Simulation summary

At the DFT-HSE06 level, Li<sub>2</sub>Pb<sub>2</sub>O<sub>3</sub> in I2<sub>1</sub>3, no. 199 shows a calculated direct gap E<sub>g</sub>^dir of 2.24 eV, a calculated energy gap including spin-orbit interaction of 1.69 eV, a crystal density of 6.89 g cm⁻³ and an energy above the convex hull of competing phases of 218 meV/atom.
According to DFT-HSE06, Mg<sub>2</sub>Al<sub>3</sub>O<sub>6</sub> in I-43m, no. 217 has a calculated direct gap E<sub>g</sub>^dir of 2.90 eV, a crystal density of 2.46 g cm⁻³ and an energy above the convex hull of competing phases of 127 meV/atom.
According to DFT-HSE06, Ra6ThO8 in Fm-3m has a calculated direct gap E<sub>g</sub>^dir of 3.57 eV.
According to DFT-HSE06, ScIn<sub>3</sub>Ga<sub>6</sub>O<sub>12</sub>N<sub>2</sub> in P3m1, no. 156 has a calculated direct gap E<sub>g</sub>^dir of 2.46 eV and a calculated energy gap including spin-orbit interaction of 2.46 eV.
According to DFT-HSE06, SnSbSe in P3m1, no. 156 has a calculated direct gap E<sub>g</sub>^dir of 0.42 eV.
At the DFT-HSE06 level, Al<sub>2</sub>O<sub>3</sub> in Pnnm, no. 58 shows a calculated direct gap E<sub>g</sub>^dir of 6.10 eV. Experimentally, Al2O3 (α, R-3c) has a band gap of 8.8 eV (direct).
According to DFT-HSE06, Gd<sub>2</sub>ZrO<sub>5</sub> in Cmcm, no. 63 has a calculated direct gap E<sub>g</sub>^dir of 5.59 eV and a calculated energy gap including spin-orbit interaction of 5.46 eV.
At the DFT-r2SCAN level, GaWN<sub>3</sub> in Cc, no. 9 shows a calculated direct gap E<sub>g</sub>^dir of 2.29 eV.
At the DFT-r2SCAN level, Cu3NbTe2S2 in Cmm2 shows a calculated direct gap E<sub>g</sub>^dir of 1.62 eV.
At the r2SCAN+rVV10 level, alpha-Cs<sub>2</sub>CdI<sub>4</sub> in P2<sub>1</sub>/m, no. 11 shows a calculated direct gap E<sub>g</sub>^dir of 3.24 eV.
At the DFT-HSE06 level, B<sub>8</sub>AsP in R3m, no. 160 shows a calculated direct gap E<sub>g</sub>^dir of 2.46 eV.
According to DFT-r2SCAN, CuTaW<sub>2</sub>Te<sub>6</sub> in Cmc2<sub>1</sub>, no. 36 has a calculated direct gap E<sub>g</sub>^dir of 0.45 eV.
At the DFT-HSE06 level, RbLuF<sub>4</sub> in Pnma, no. 62 shows a calculated direct gap E<sub>g</sub>^dir of 8.85 eV.
According to DFT-HSE06, (NF3)(CF4) in R3m has a calculated direct gap E<sub>g</sub>^dir of 9.53 eV.
At the DFT-HSE06 level, NaGdTi₂O₆ in Cmcm, #63 shows a calculated direct gap E<sub>g</sub>^dir of 3.74 eV and a calculated energy gap including spin-orbit interaction of 3.72 eV.
At the DFT-HSE06 level, IrP<sub>2</sub> in P2<sub>1</sub>/c, no. 14 shows a calculated direct gap E<sub>g</sub>^dir of 2.19 eV, a crystal density of 9.37 g cm⁻³ and an energy above the convex hull of competing phases of -133 meV/atom. In experiments on it, the density is 9.32 g/cm³ (300 K).